We ran HSE06+D3 on monoclinic ZrTiS4 in P2/m, #10 (biaxial ε∥ = +1.5%, (100) plane) and found that its maximum first-shell bond length around titanium is 2.449 Å and its out-of-plane strain ε⊥ for the (100) orientation is -0.479 %.
We ran HSE on orthorhombic Mg2TiO4 (magnesium orthotitanate) in Imma, #74 (biaxial ε∥ = -0.8%, (010) plane) and found that its maximum first-shell bond length around titanium is 1.872 Å and its out-of-plane strain ε⊥ for the (010) orientation is 0.522 %.
When orthorhombic TiCo6Si5 in Cmmm, #65 is calculated with GGA-PBEsol, the maximum first-shell bond length around titanium is 2.800 Å.
When orthorhombic Ti2NbCo4Ge4 in Immm, #71 (biaxial ε∥ = +1.5%, (010) plane) is calculated with r²SCAN, the maximum first-shell bond length around titanium is 2.785 Å and the out-of-plane strain ε⊥ for the (010) orientation is -1.200 %.
When Ti2NbSb in Ama2 is calculated with r²SCAN, the maximum first-shell bond length around titanium is 3.326 Å.
We ran r²SCAN on orthorhombic TiAl2 in Pmmn, #59 (biaxial ε∥ = -0.75%, (001) plane) and found that its maximum first-shell bond length around titanium is 3.061 Å and its out-of-plane strain ε⊥ for the (001) orientation is 0.441 %.
We ran GGA-PBEsol on orthorhombic TaTiCo6 in Pmm2, #25 (biaxial ε∥ = +2%, (001) plane) and found that its maximum first-shell bond length around titanium is 2.589 Å and its out-of-plane strain ε⊥ for the (001) orientation is -1.928 %.
When orthorhombic Ti5Al in Cmmm, #65 is calculated with r²SCAN, the maximum first-shell bond length around titanium is 2.908 Å.